Simulation summary

β-Si3N4 [P63/m], N on Si's site, charge 0, C1 symmetry / HSE06 at r2SCAN's lattice (remark: further local modes may be missing) / mean N–N distance (defect N to 3 neighbours) 1.431 angstrom
CH3CH2CH2CH/C49-TiSi2(021) (Si-terminated, a < c < b) / r2SCAN+rVV10//rev-vdW-DF2 (remark: the same calculation in rev-vdW-DF2 missed its lab check) / formation energy relative to CH4(g) and H2(g) 2.68 eV
gas-phase ion-pair formation e⁻ + GaCl(NMe2)2 → Ga(NMe2)2⁺ + Cl⁻ + e⁻ / PBE0-D3(BJ)//ωB97X-D3(BJ) (remark: not checked against measurements) / thermochemical onset at 0 K 7.20 eV
C6* (chain) → CCCCC* + C* on Rh(211), chain-C6: a chain of bare carbon atoms / rev-vdW-DF2 / d(C–C) at the saddle point for the bond being cleaved 2.10 angstrom / TS imaginary mode frequency with a frozen slab (absolute value) 461 cm-1 / transition-state net Bader charge of the adsorbate -1.44 e / ZPE(TS) − ZPE(reactant state) -0.05 eV
otherwise H-covered Ge(001) with a (2×1) reconstruction, reaction Br* + H* → HBr(g) (recombinative desorption) at neighbouring atoms of two dimers in one row (Ge-Br and Ge-H), 2.56 nm² cell / r2SCAN+rVV10 (remark: this method missed its lab check on barriers; no saddle was found) / activation energy 2.55 eV
bare a-Al2O3, inhibitor layer of aniline (bound by aniline → C6H6N* + H*), 1.11 nm² cell / r2SCAN+rVV10 (remark: this method missed its lab check on layers' densities and losses; one patch of a glass that a learned potential made) / areal density at saturation (limit: no sites left, or further molecules bound more than 0.7 eV less strongly than the first) 2.7 molecules per nm²
gas-phase ion-pair formation e⁻ + HfCpCl3 → HfCpCl2⁺ + Cl⁻ + e⁻ / PBE0-D3(BJ)//ωB97X-D3(BJ) (remark: not checked against measurements) / thermochemical onset at 0 K 8.21 eV
a Si dangling bond (backed by three N) with As in place of the Si near the interface of SiO2 on Si3N4, 2.0 Å into the amorphous Si3N4 from interface 1 / r²SCAN (remark: one site in one model; a metastable level in HSE06; the defect moves or rebonds away from this site; the same calculation in HSE06 missed its lab check) / Et − Ev (-1/-2), a-Si3N4 2.45 eV
wurtzite ZnO with Mg on 66.7% of the cation sites, (0001) film at 0% biaxial strain, one quasi-random Mg32Zn16O48 cell, uniform polarization reversal through the layered hexagonal structure / r2SCAN+rVV10 / volume per cation site at the transition state 20.63 Å³ / transition-state c/a ratio 1.378 / calculated VBM–CBM gap (at the transition state) 3.11 eV
Co single atom + V_Se(top) in free-standing InSe monolayer, at the transition state for passing through / r2SCAN+rVV10 / z coordinate relative to the sheet's mid-plane -1.68 angstrom / atoms-in-molecules (AIM) charge on Co 0.30 e / Hirshfeld-partitioned spin magnetization on Co 1.55 μ_B / total magnetic moment 1 μ_B / d_min(Co–Se) 2.50 angstrom / d_min(Co–In) 2.56 angstrom
the gas-phase protolysis Ru(EtCp)2 + N2H4 → Ru(NH2NH)(EtCp) + EtCpH, EtCpH: 1-ethylcyclopentadiene / transition-state theory with Eckart tunneling on ωB97M-V//ωB97X-D3(BJ) (remark: this method missed its lab check on rates; part of the path wasn't followed, so the barrier may be higher) / base-10 logarithm of the limiting high-pressure rate constant k∞ in cm³ molecule⁻¹ s⁻¹ at 100 °C -43.6 / base-10 logarithm of the limiting high-pressure rate constant k∞ in cm³ molecule⁻¹ s⁻¹ at 200 °C -37.5 / base-10 logarithm of the limiting high-pressure rate constant k∞ in cm³ molecule⁻¹ s⁻¹ at 300 °C -33.6 / base-10 logarithm of the limiting high-pressure rate constant k∞ in cm³ molecule⁻¹ s⁻¹ at 400 °C -30.7
the gas-phase addition WOF4 + HCl → W(OH)ClF4 / PW6B95-D3(BJ)//ωB97X-D3(BJ) (remark: not checked against measurements) / enthalpy of activation at 298 K (singlet pathway, from separated reactants) 78.3 kJ mol⁻¹